Simulation summary

Task: estimate the rev-vdW-DF2//r2SCAN+rVV10 result for the reaction GaCl(g) → GaCl* (adsorption of a growth species) on clean GaAs(110) (1.35 nm² cell) (remark: not checked against measurements).
Answer: adsorption energy (negative if bound) -0.84 eV

Q: What does LAK on r2SCAN geometries give for an O atom (bonded to 1 Ga and 3 Zn; 2.65 Å from the defect) at an O vacancy holding one H (charge -1; as H on metal; the missing O was bonded to 2 Ga and 1 Zn; nearest metals Ga at 1.7 Å, Zn at 1.9 Å, Ga at 2.5 Å, Zn at 3.2 Å and Ga at 3.3 Å) in amorphous In-Ga-Zn-O (In:Ga:Zn = 1:3:6) (remark: such values missed their lab check; a learned potential made the glass; it may ionize in a larger cell; metals trap two of the electrons, and in HSE06 such forms are almost never as stable as charge +1)?
A: The quadrupole coupling C_Q of ¹⁷O is 3.08 MHz.

Q: What does r²SCAN give for S at the coincidence interface of Ru(0001) with Si-terminated 3C-SiC(111) (one solute atom per 0.76 nm², matched at 4:3 surface cells, rotated by 30°, SiC strained by 1.4% and 1.4%) (remark: not checked against measurements; an idealized interface, with no sites tried inside the SiC)?
A: The free-surface segregation energy from a substitutional site in bulk Ru (negative if bound) (solute on the Ru fracture surface) is -4.81 eV.

Task: estimate the HSE06 on r2SCAN geometries result for an O atom (bonded to 1 Ga and 2 Zn; 3.65 Å from the defect) at an O vacancy holding one H (charge +1; as H on metal; the missing O was bonded to 1 Ga and 2 Zn; nearest metals Ga at 1.9 Å, Zn at 1.9 Å, Zn at 2.5 Å, Ga at 3.3 Å and Zn at 3.4 Å) in amorphous In-Ga-Zn-O (In:Ga:Zn = 1:1:2) (remark: such values missed their lab check; a learned potential made the glass).
Answer: quadrupole coupling C_Q of ¹⁷O -3.45 MHz

Task: estimate the r2SCAN ΔSCF on HSE06 geometries result for an As atom (bonded to 1 Ga at 2.45 Å, 1 Al at 2.66 Å and 1 In at 2.67 Å; 1.6 Å from the defect's centre; 0.7 Å into the In0.5Ga0.5As from the interface) at an As dangling bond (backed by one Al, one Ga and one In) with added F (charge -1; spin moment 1 μB; 0.3 Å into the In0.5Ga0.5As from the interface) in a stack of Al2O3 on As-terminated In0.5Ga0.5As(001) (remark: atoms' shifts narrowly missed their lab check; one small model of the interface; the alloy is an ordered stand-in; the mean of any spin-split line; the passivant doesn't stay bonded at the defect; the defect has rebonded away from its first site).
Answer: core-level As 3d binding-energy shift (relative to the same atom without the defect) -1.52 eV

Q: What does rev-vdW-DF2 give for MeCpH adsorbed on Si-terminated ZrSi2(021) (axes c < a < b) (MeCpH: 1-methylcyclopentadiene) (remark: this method missed its lab check on binding energies)?
A: The harmonic free energy of adsorption at 10 Pa (200 °C) is -0.06 eV, the harmonic free energy of adsorption at 10 Pa (300 °C) is 0.24 eV and the harmonic free energy of adsorption at 10 Pa (400 °C) is 0.53 eV.

Q: What does HSE06-D3(BJ)//r2SCAN+rVV10 give for the reaction In(CH3)3(g) → In(CH3)2* + CH3* (dissociative adsorption; In(CH3)2 goes to the As atom and CH3 to the In atom) at a threefold atom at the trench's edge and the dimer atom that it bears (bare In and bare As) on clean InAs(001)-(2×4)β2 (surface supercell of 2.96 nm²) (remark: not checked against measurements)?
A: The adsorption energy before reaction (negative if bound) is -0.95 eV and the reaction energy (from the separated reactants to the product) is -1.49 eV.

Q: What does r2SCAN+rVV10 give for a top Hf atom (originally bonded to 6 F; already out on the surface, 6.3 Å from its lattice site) carrying 3 Br (the surface has 3 F fewer) on fluorinated (-111)-oriented slab of monoclinic HfO2 with 18.3 × 10¹⁴ fluorine atoms per cm² (on a reconstructed surface, cell area 1.31 nm²) (remark: the surface has many rebuilt forms, and lower ones may exist; the surface is metastable, as it has a lower form)?
A: The Bader charge of the Hf atom is 2.49 e, the total Bader charge of the ligands is -1.69 e, the outward displacement of the Hf atom is 0.01 Å, the length of the Hf atom's shortest bond to the surface is 2.17 Å and the number of the Hf atom's remaining bonds to the surface is 3.

Task: estimate the r²SCAN result for Tl-doped Si3Ge (P-4m2, 3.12% of Ge sites substituted, 3.8×10²⁰ cm⁻³) (chemically ordered alloy, periodic neutral impurities, r2SCAN lattice of the undoped host, spin-orbit coupling neglected) (remark: not checked against measurements).
Answer: Fermi level below the valence band edge 0.181 eV and Fermi level below the conduction band edge 0.591 eV

Q: What does HSE06 give for Mg_{i} in rhombohedral Bi3SbTe6 (R-3m) (ordered alloy, elemental reference states for all atomic chemical potentials) (remark: a lower state may be missing; not checked against measurements)?
A: The formation energy with Fermi level in mid gap is -1.06 eV, the most stable charge with Fermi level in mid gap is 2 e and the formation energy with Fermi level at valence band top (charge +2) is -1.78 eV.

Q: What does r2SCAN ΔSCF on r2SCAN+rVV10 geometries give for a C atom (in CO; bonded to O, and to 3 Ta of the surface) of the adsorbed product of the step W(CO)5* → W(CO)4* + CO* (earlier: W(CO)6 dissociates at its bond to CO) on pristine Ta(110) (adsorbate coverage of 0.81 per nm²) (remark: its lab check passed, but had no case like this; the product may have lower forms)?
A: The core-level C 1s binding energy (from the Fermi level, calibrated to one measured line) is 283.79 eV.

Task: estimate the HSE06 result for Fe_{Si} in β-Si3N4 (P63/m) (most favourable atomic arrangement for each defect charge) (remark: the supercell may bias an open shell's anisotropy; not checked against measurements).
Answer: slope of the formation energy with tensile biaxial strain in the (001) plane (charge -1, Fermi level at the valence band top) -167 meV/%, slope of the formation energy with tensile strain under uniaxial stress along [100] (charge -1, Fermi level at the valence band top, minimum over orientations) -71 meV/% and slope of the formation energy with tensile strain under uniaxial stress along [100] (charge -1, Fermi level at the valence band top, maximum over orientations) -21 meV/%